Task: estimate the r2SCAN ΔSCF on r2SCAN+rVV10 geometries result for a surface Si atom (bonded to 3 O, and to O of the adsorbate; 1.2 Å below the adsorbate-free surface's top heavy atom) beside reacted iPrOH (split into C3H7O (on Si) and H (on O)) on dried amorphous SiO2 surface with strained, exposed Si and a free OH density of 1.4 nm⁻² (coverage 0.69 per nm²) (remark: its lab check passed, but had no case like this; one small patch, and a learned potential made the glass; the surface is metastable, as it has a lower form; other products may be lower).
Answer: E_B(Si 2p3/2) (adsorbate-free surface E_vac = 0, calibrated to one experimental line) 108.91 eV, Si 2p3/2 CLS relative to the substrate component 0.10 eV, initial-state Si 2p3/2 chemical shift referenced to the substrate signal 0.10 eV and final-state term of ΔE_B(Si 2p3/2) relative to the substrate peak 0.00 eV

Task: estimate the HSE06 (relaxed in HSE06) result for Cl occupying the oxygen site in underdense a-InGaZnO4 (ρ = 4.75 g cm⁻³) (at an O site originally bonded to Zn at 2.06 Å, In at 2.07 Å, In at 2.09 Å) (remark: a learned potential made the glass; not checked against measurements; one site in one model; the ion has left its site, so it's more like an interstitial near a neutral vacancy).
Answer: charge-state transition level (+1/−1) under the CBM 0.07 eV